Simulation summary

| compound | space group | functional | remark | net magnetization [Bohr magnetons per atom] |
|---|---|---|---|---|
| KHgSb | #194 | r2SCAN | - | 0.0 |
| Pd<sub>2</sub>Cu<sub>3</sub>Zn<sub>4</sub>In | #123 | r2SCAN | - | 0.0 |
| LiSr<sub>2</sub>AgH<sub>6</sub> | #225 | r2SCAN+rVV10 | - | 0.0 |
| Y<sub>2</sub>SI<sub>2</sub> | #166 | r2SCAN+rVV10 | - | 0.0 |
| Y4N2S3 | P-3m1 | r2SCAN+rVV10 | - | 0.0 |
| AgZnAuI<sub>4</sub> | #82 | r2SCAN | - | 0.0 |
| Mg3Co2Ge3 | Cmcm | r2SCAN | - | 0.0 |
| NaLi<sub>3</sub>N | #164 | r2SCAN+rVV10 | - | 0.0 |
| ZrCoAl<sub>5</sub> | #123 | PBEsol | - | 0.0 |
| KYSb<sub>4</sub>O<sub>12</sub> | #162 | r2SCAN | - | 0.0 |
| RbVMoO6 | P1 | HSE06 | - | 0.0 |
| LaRhGe | #198 | r2SCAN | - | 0.0 |
| Mo5Ge3 | I4/mcm | PBE | - | 0.0 |
| CsGaO<sub>2</sub> | #61 | r2SCAN | - | 0.0 |
| NiGaSi | F-43m | PBE | - | 0.0 |
| NaInSe<sub>2</sub> | #122 | r2SCAN | - | 0.0 |
| rutile palladium dioxide | - | r2SCAN | the magnetic order is undecided | 0.0 |
| CsAu<sub>4</sub> | #187 | r2SCAN | - | 0.0 |
| YPS | #62 | r2SCAN | - | 0.0 |
| ScAuSb<sub>2</sub> | #164 | r2SCAN+rVV10 | - | 0.0 |
| LiCu<sub>2</sub>TaS<sub>4</sub> | #111 | r2SCAN | - | 0.0 |
| Ni<sub>3</sub>CoO<sub>4</sub> | #139 | r2SCAN+U | - | 0.0 |
| CsSrAsS<sub>4</sub> | #62 | r2SCAN+rVV10 | - | 0.0 |
| Hg2InNbS2 | P-6m2 | r2SCAN+rVV10 | - | 0.0 |
| ZrAsBr | #59 | r2SCAN+D4 | - | 0.0 |
| CaHfMoH<sub>6</sub> | #216 | r2SCAN | - | 0.0 |
| Ba<sub>8</sub>HfSn<sub>7</sub>O<sub>24</sub> | #166 | r2SCAN | - | 0.0 |
| LuOs<sub>2</sub>Ge<sub>2</sub> | #139 | r2SCAN | - | 0.0 |
| PdAg4AlO2 | P-3m1 | r2SCAN | - | 0.0 |
| Th<sub>2</sub>O<sub>2</sub>SeS | #99 | r2SCAN | - | 0.0 |
| TlAs | #166 | PBE | - | 0.0 |
| Li<sub>2</sub>Tl<sub>2</sub>SiSe<sub>4</sub> | #72 | r2SCAN+rVV10 | - | 0.0 |